Simulation summary

HSE06-D3(BJ)//r²SCAN+rVV10 gives the etch step (*Si)2(*SiCl)SiCl → the surface without it + SiCl2(g) (SiCl2 leaving, with its neighbour's Cl; biaxially strained by -2%) on Cl-terminated Si(100)-(2×1) (one Cl per dimer atom) (1.14 nm² surface cell) (remark: for the first to leave a perfect terrace; its k-points omit Γ, so the gap may be too wide) a calculated gap between the highest occupied and lowest unoccupied levels of the thin slab, surface states included, after the step and loss of any gaseous product of 1.32 eV, a highest occupied energy level of the slab relative to vacuum after the reaction step and removal of any gaseous product of -6.28 eV and a slab LUMO energy vs. vacuum after reaction, with any gas-phase product removed of -4.96 eV. HSE06-D3(BJ)//r²SCAN+rVV10 predicts that the etch step (*O)2SiF2 + CF2(g) → (*O)SiF2-CF2-*O (CF2 inserting into the Si-O back bond) on α-quartz SiO<sub>2</sub>(0001) slab at a geminal hydroxyl coverage of 9.7 OH/nm² (1.44 nm² surface cell) has a calculated electronic gap of the starting thin slab model, counting surface states of 7.41 eV, a slab valence band maximum (VBM) including surface states, relative to vacuum, before reaction of -9.11 eV, a slab LUMO energy vs. vacuum before the reaction step of -1.70 eV, a calculated gap between the highest occupied and lowest unoccupied levels of the thin slab at the TS, including surface states of 6.89 eV and a calculated energy gap E<sub>g</sub> of the thin slab with its surface states after reaction, before product desorption of 7.38 eV.